3R-MoS2 in R3m by r²SCAN+rVV10 -> net magnetization 0.00 μ_B/atom
P1 Re1 in P2_13, cubic by PBE -> net magnetization 0.00 μ_B/atom